First-principles data

G0W0@ωB97X-D3(BJ)//ωB97X-D3(BJ) run on gaseous 1-C4F8, name: octafluoro-1-butene (remark: not checked against measurements) finished: binding energy of occupied level 12 counted down from the HOMO, degenerate levels counted once = 20.9 eV, binding energy of occupied level 13 counted down from the HOMO, degenerate levels counted once = 21.3 eV, binding energy of occupied level 14 counted down from the HOMO, degenerate levels counted once = 21.6 eV, binding energy of occupied level 15 counted down from the HOMO, degenerate levels counted once = 22.6 eV, binding energy of occupied level 16 counted down from the HOMO, degenerate levels counted once = 23.8 eV, binding energy of occupied level 17 counted down from the HOMO, degenerate levels counted once = 25.8 eV
G0W0@ωB97X-D3(BJ)//ωB97X-D3(BJ) run on gaseous Si(NMe2)2, name: bis(dimethylamido)silicon (remark: not checked against measurements) finished: binding energy of occupied level 12 counted down from the HOMO, degenerate levels counted once = 20.3 eV, binding energy of occupied level 13 counted down from the HOMO, degenerate levels counted once = 20.9 eV, binding energy of occupied level 14 counted down from the HOMO, degenerate levels counted once = 23.0 eV, binding energy of occupied level 15 counted down from the HOMO, degenerate levels counted once = 27.6 eV